Calculated properties

We ran TM on a Bi atom occupying a Mg lattice site (Bi_{Mg}) in MgB4 in Pnma, #62 (1 in 8) (remark: doubtful: it includes the strain energy of another functional's geometry) and found that its substitution energy is 4.2 eV.
When an As atom occupying a Si lattice site (As_{Si}) in HfRh4Zn2Si in P4/mmm, #123 (1 in 4) is calculated with hybrid DFT (HSE06), the substitution energy is 1.4 eV.
When a Sn atom occupying a Bi lattice site (Sn_{Bi}) (site 2 of 4) in La4Ni3Bi8 in P-4m2, #115 (1 in 16) is calculated with DFT (r2SCAN), the substitution energy is 0.4 eV.
We ran GAM on a W atom occupying a Ta lattice site (W_{Ta}) in TaNbNi2Al4 in Cm, #8 (1 in 4) (remark: doubtful: it includes the strain energy of another functional's geometry) and found that its substitution energy is 0.8 eV.
We ran optPBE-vdW on a Sb atom occupying a Co lattice site (Sb_{Co}) in D019 WCo3 in P63/mmc, #194 (1 in 18) (remark: doubtful: it includes the strain energy of another functional's geometry) and found that its substitution energy is 2.1 eV.
We ran DFT-PBEsol on a Br atom occupying a S lattice site (Br_{S}) (site 1 of 2) in Hf3ZrS2Se6 in P3m1, #156 (1 in 8) (remark: doubtful: it includes the strain energy of another functional's geometry) and found that its substitution energy is 0.3 eV.
When an Ag atom occupying a Ni lattice site (Ag_{Ni}) in TaNi in P63/mmc, #194 (1 in 18) is calculated with PET-OMat-S (machine-learned potential), the substitution energy is 1.8 eV.
We ran DFT (r2SCAN) on a Ga atom occupying an Al lattice site (Ga_{Al}) in In5Al in Fmmm, #69 (1 in 4) and found that its substitution energy is -0.2 eV.
We ran DFT-PBEsol on an Au atom occupying a Cu lattice site (Au_{Cu}) in Cu6GaO8 in I4/mmm, #139 (1 in 12) and found that its substitution energy is 1.3 eV.
We ran hybrid DFT (HSE06) on Zn substituting for Co in Co2P2O7 in C2/m (1 in 6) (remark: doubtful: it includes the strain energy of another functional's geometry) and found that its substitution energy is 0.0 eV.
We ran WC on a Ge atom occupying a Ga lattice site (Ge_{Ga}) (site 3 of 3) in Ga5Al2As7 in Imm2, #44 (1 in 10) (remark: doubtful: it includes the strain energy of another functional's geometry) and found that its substitution energy is 1.2 eV.
When a Co atom occupying a Rh lattice site (Co_{Rh}) (5-fold site) in La2MnRh3Sb4 in C222, #21 (1 in 9) is calculated with DFT-PBEsol, the substitution energy is 0.6 eV.